First-principles data

[PET-OMAD-S (machine-learned potential)] CHfSiTi (No. 6): shear modulus (Hill average) = 87.75 GPa, Young's modulus (Hill average) = 223.1 GPa, Poisson's ratio (Hill average) = 0.271, longitudinal speed of sound in a polycrystal = 5.910 km/s, transverse speed of sound in a polycrystal = 3.312 km/s, elastic Debye temperature = 457.2 K
[MACE-MPA-0 (machine-learned potential)] AsB₂P (No. 115): shear modulus (Hill average) = 89.49 GPa, Young's modulus (Hill average) = 227.5 GPa, elastic constant C11 = 300.9 GPa, elastic constant C12 = 68.34 GPa, elastic constant C13 = 129.6 GPa, elastic constant C33 = 235.8 GPa
[EAM (force field)] Ni₃Zr₅ (No. 123): shear modulus (Hill average) = 46.19 GPa, Young's modulus (Hill average) = 122.6 GPa, elastic constant C11 = 152.5 GPa, elastic constant C12 = 91.45 GPa, elastic constant C13 = 105.3 GPa, elastic constant C33 = 158.9 GPa
[DFT (PBEsol)] BaNO₂Ta (No. 123): shear modulus (Hill average) = 132.9 GPa, Young's modulus (Hill average) = 327.5 GPa, elastic constant C11 = 391.7 GPa, elastic constant C12 = 106.4 GPa, elastic constant C13 = 98.70 GPa
[SevenNet-l3i5 (machine-learned potential)] FeRu3 (I4/mmm) (remark: not the ground state): shear modulus (Hill average) = 81.50 GPa, Young's modulus (Hill average) = 222.5 GPa, elastic constant C11 = 329.8 GPa, elastic constant C12 = 278.8 GPa, elastic constant C13 = 225.4 GPa, elastic constant C33 = 353.3 GPa
[rVV10] C3H5Br5NNb (Pna21): shear modulus (Hill average) = 5.40 GPa, Young's modulus (Hill average) = 14.04 GPa, Poisson's ratio (Hill average) = 0.300
[PET-OMat-S (machine-learned potential)] In2Ga3Al3P8 (P3m1): shear modulus (Hill average) = 41.44 GPa, Young's modulus (Hill average) = 104.3 GPa, elastic constant C11 = 129.5 GPa, elastic constant C12 = 47.74 GPa, elastic constant C13 = 34.18 GPa, elastic constant C33 = 156.2 GPa
[rev-vdW-DF2] BrSe₂ (No. 12): shear modulus (Hill average) = 10.52 GPa, Young's modulus (Hill average) = 27.12 GPa, Poisson's ratio (Hill average) = 0.290
[PET-OMAD-S (machine-learned potential)] Sc4Ir2Tl (R-3m): shear modulus (Hill average) = 36.62 GPa, Young's modulus (Hill average) = 99.06 GPa, elastic constant C11 = 157.6 GPa, elastic constant C12 = 104.4 GPa, elastic constant C13 = 83.08 GPa, elastic constant C33 = 153.6 GPa
[MACE-MPA-0 (machine-learned potential)] CaCd (Pnma), on the lattice of CaZn: shear modulus (Hill average) = 9.17 GPa, Young's modulus (Hill average) = 25.61 GPa, Poisson's ratio (Hill average) = 0.397, longitudinal speed of sound in a polycrystal = 3.354 km/s, transverse speed of sound in a polycrystal = 1.384 km/s, elastic Debye temperature = 156.5 K
[rVV10] Sn2GeSSe5 (P3m1): shear modulus (Hill average) = 14.05 GPa, Young's modulus (Hill average) = 37.32 GPa, elastic constant C11 = 87.86 GPa, elastic constant C12 = 34.37 GPa, elastic constant C13 = 24.67 GPa, elastic constant C33 = 31.98 GPa
[DFT (PBEsol)] GeO₆TaY (No. 163): shear modulus (Hill average) = 75.19 GPa, Young's modulus (Hill average) = 195.9 GPa, elastic constant C11 = 315.6 GPa, elastic constant C12 = 146.5 GPa, elastic constant C13 = 108.9 GPa
[PET-OMAD-S (machine-learned potential)] Ag₂In₂STe₃ (No. 5): shear modulus (Hill average) = 13.87 GPa, Young's modulus (Hill average) = 37.65 GPa, Poisson's ratio (Hill average) = 0.357, longitudinal speed of sound in a polycrystal = 3.262 km/s, transverse speed of sound in a polycrystal = 1.540 km/s, elastic Debye temperature = 165.1 K
[MACE-MPA-0 (machine-learned potential)] Ni3Au (P63/mmc): shear modulus (Hill average) = 56.09 GPa, Young's modulus (Hill average) = 151.0 GPa, elastic constant C11 = 240.4 GPa, elastic constant C12 = 140.0 GPa, elastic constant C13 = 108.5 GPa, elastic constant C33 = 279.6 GPa
[r2SCAN meta-GGA] In₂O₆SnSr (No. 148): shear modulus (Hill average) = 50.69 GPa, Young's modulus (Hill average) = 129.5 GPa, elastic constant C11 = 239.5 GPa, elastic constant C12 = 89.80 GPa, elastic constant C13 = 40.71 GPa
[PET-MAD-S 1.6 (machine-learned potential)] CdIn₄P₄Se (No. 160): shear modulus (Hill average) = 26.40 GPa, Young's modulus (Hill average) = 69.25 GPa, elastic constant C11 = 103.5 GPa, elastic constant C12 = 43.04 GPa, elastic constant C13 = 36.28 GPa, elastic constant C33 = 112.3 GPa